{"formula": "Au3CuSn4", "sg": "P-3m1", "case": "(10-10) surface, 11.1 Å film", "xc": "MACE-MPA-0 (machine-learned potential)", "surface energy [J m⁻²]": 0.5}
{"formula": "HgZn2S2Se", "sg": "Imm2", "case": "(100) surface, 7.9 Å film", "xc": "Stillinger-Weber (force field)", "surface energy [J m⁻²]": 0.9}
{"formula": "ScTaGe4", "sg": "F222, no. 22", "case": "(110) surface plane, film thickness 8.8 Å", "xc": "DFT-r2SCAN", "remark": "doubtful: it includes the strain energy of another functional's geometry", "surface energy [J m⁻²]": 1.4}
{"formula": "titanium monosilicide", "sg": "Cmmm, no. 65", "case": "(100) surface plane, film thickness 9.1 Å", "xc": "DFT (LDA)", "remark": "doubtful: it includes the strain energy of another functional's geometry", "surface energy [J m⁻²]": 2.0}
{"formula": "B3N2As", "sg": "Imm2", "case": "(100) surface, 5.7 Å film", "xc": "DFT-PBE", "surface energy [J m⁻²]": -0.8}
{"formula": "CoCuSn2", "sg": "P-3m1, no. 164", "case": "(10-10) surface plane, film thickness 6.9 Å", "xc": "PET-OMat-S (machine-learned potential)", "surface energy [J m⁻²]": 0.9}
{"formula": "zircon-type BTaO4", "case": "(110) surface plane, film thickness 13.2 Å", "xc": "DFT-r2SCAN", "surface energy [J m⁻²]": 1.8}
{"formula": "ordered TiSi0.5Ge0.5", "sg": "C2/m, no. 12", "case": "(010) surface plane, film thickness 7.3 Å", "xc": "DFT (LDA)", "remark": "doubtful: it includes the strain energy of another functional's geometry", "surface energy [J m⁻²]": 2.0}
{"formula": "CuZnO2", "sg": "Pmma", "case": "(110) surface, 7.8 Å film", "xc": "DFT-PBEsol", "surface energy [J m⁻²]": 0.1}
{"formula": "ordered Cd0.5Zn0.5Te", "sg": "P3m1, no. 156", "case": "(11-20) surface plane, film thickness 9.0 Å", "xc": "PBE+D3(BJ)", "remark": "doubtful: it includes the strain energy of another functional's geometry", "surface energy [J m⁻²]": 0.4}
{"formula": "Bi2O2Se", "sg": "I4/mmm", "case": "(100) surface, 5.8 Å film", "xc": "SevenNet-l3i5+D3(BJ) (machine-learned potential)", "surface energy [J m⁻²]": 1.0}
{"formula": "CsCl-type CsI", "sg": "Pm-3m", "case": "(110) surface, 15.9 Å film", "xc": "DFT-PBEsol", "surface energy [J m⁻²]": 0.1}
{"formula": "SiC", "sg": "R3m", "case": "(11-20) surface, 4.6 Å film", "xc": "DFT-PBEsol", "surface energy [J m⁻²]": 2.8, "measured": "SiC (phase not stated): mean surface energy = 2.8 J/m² (ceramic)"}
{"formula": "ordered PtCd0.5Zn0.5", "sg": "P4/mmm, no. 123", "case": "(110) surface plane, film thickness 6.1 Å", "xc": "PET-OMat-S (machine-learned potential)", "surface energy [J m⁻²]": 1.2}
{"formula": "ordered Ga0.2Al0.8Sb", "sg": "R3m, no. 160", "case": "(11-20) surface plane, film thickness 8.7 Å", "xc": "TPSS", "remark": "doubtful: it includes the strain energy of another functional's geometry", "surface energy [J m⁻²]": 0.5}
{"formula": "ordered Hf0.5Ti0.5O2", "sg": "Pmn21, no. 31", "case": "(100) surface plane, film thickness 5.8 Å", "xc": "DFT-PBE", "remark": "doubtful: it includes the strain energy of another functional's geometry", "surface energy [J m⁻²]": 0.4}